First-principles data

When pseudomorphic Pt on Pd(110) is calculated with rev-vdW-DF2 (remark: the same calculation in r2SCAN+rVV10 missed its lab check on wetting; the program warned about an electronic state), the adsorption energy per atom of the first monolayer, free-atom reference (positive = exothermic) is 5.71 eV. When a pseudomorphic Co overlayer on clean TiN(100) is calculated with r2SCAN+rVV10 (remark: this method missed its lab check on wetting), the adsorption energy per atom of the first monolayer, free-atom reference (positive = exothermic) is 3.53 eV. When a pseudomorphic Ni film on Ti(0001) is calculated with rev-vdW-DF2 (remark: the same calculation in r2SCAN+rVV10 missed its lab check on wetting; the program warned about an electronic state; the slab's magnetism may be an artefact), the adsorption energy per atom of the first monolayer, free-atom reference (positive = exothermic) is 5.27 eV. When a pseudomorphic Pt film on Mg(0001) is calculated with PBEsol (remark: the same calculation in r2SCAN+rVV10 missed its lab check on wetting; the program warned about an electronic state), the adsorption energy per atom of the first monolayer, free-atom reference (positive = exothermic) is 6.25 eV. We ran RPBE on a pseudomorphic Pd film on W(100) (remark: the same calculation in r2SCAN+rVV10 missed its lab check on wetting) and found that its adsorption energy per atom of the first monolayer, free-atom reference (positive = exothermic) is 4.31 eV and its energy of the substrate-capped first monolayer relative to the uncapped overlayer, per film atom is 2.52 eV. When a pseudomorphic Nb film on W(110) is calculated with PBEsol (remark: the same calculation in r2SCAN+rVV10 missed its lab check on wetting; the program warned about an electronic state), the adsorption energy per atom of the first monolayer, free-atom reference (positive = exothermic) is 8.28 eV. When pseudomorphic Nb on Zr(0001) is calculated with rev-vdW-DF2 (remark: the same calculation in r2SCAN+rVV10 missed its lab check on wetting; the program warned about an electronic state), the adsorption energy per atom of the first monolayer, free-atom reference (positive = exothermic) is 6.56 eV. When pseudomorphic Pd on Ta(100) is calculated with r2SCAN+rVV10 (remark: this method missed its lab check on wetting), the adsorption energy per atom of the first monolayer, free-atom reference (positive = exothermic) is 5.83 eV and the energy of the substrate-capped first monolayer relative to the uncapped overlayer, per film atom is 1.76 eV. We ran rev-vdW-DF2 on pseudomorphic Pt on Al(110) (remark: the same calculation in r2SCAN+rVV10 missed its lab check on wetting; the program warned about an electronic state; the first layer mixes with or tears the substrate; includes a change of the substrate itself) and found that its adsorption energy per atom of the first monolayer, free-atom reference (positive = exothermic) is 7.92 eV. When pseudomorphic Ni on Rh(111) is calculated with rev-vdW-DF2 (remark: the same calculation in r2SCAN+rVV10 missed its lab check on wetting; the program warned about an electronic state), the adsorption energy per atom of the first monolayer, free-atom reference (positive = exothermic) is 4.76 eV. When a pseudomorphic Pt film on Nb(100) is calculated with PBEsol (remark: the same calculation in r2SCAN+rVV10 missed its lab check on wetting; the program warned about an electronic state), the adsorption energy per atom of the first monolayer, free-atom reference (positive = exothermic) is 7.90 eV. When a pseudomorphic Nb film on Ir(111) is calculated with PBEsol (remark: the same calculation in r2SCAN+rVV10 missed its lab check on wetting; the program warned about an electronic state), the adsorption energy per atom of the first monolayer, free-atom reference (positive = exothermic) is 7.87 eV. When pseudomorphic Pd on Mo(100) is calculated with RPBE (remark: the same calculation in r2SCAN+rVV10 missed its lab check on wetting), the adsorption energy per atom of the first monolayer, free-atom reference (positive = exothermic) is 3.97 eV and the energy of the substrate-capped first monolayer relative to the uncapped overlayer, per film atom is 1.95 eV. When pseudomorphic Pt on Ta(100) is calculated with PBEsol (remark: the same calculation in r2SCAN+rVV10 missed its lab check on wetting; the program warned about an electronic state), the adsorption energy per atom of the first monolayer, free-atom reference (positive = exothermic) is 8.11 eV. We ran PBEsol on pseudomorphic Pt on TiN(111) with 1 ML O in place of the next N layer (remark: the same calculation in r2SCAN+rVV10 missed its lab check on wetting; the program warned about an electronic state; an idealized termination) and found that its adsorption energy per atom of the first monolayer, free-atom reference (positive = exothermic) is 4.36 eV. We ran RPBE on a pseudomorphic Pd film on Rh(110) (remark: the same calculation in r2SCAN+rVV10 missed its lab check on wetting) and found that its adsorption energy per atom of the first monolayer, free-atom reference (positive = exothermic) is 3.45 eV and its energy of the substrate-capped first monolayer relative to the uncapped overlayer, per film atom is 0.60 eV.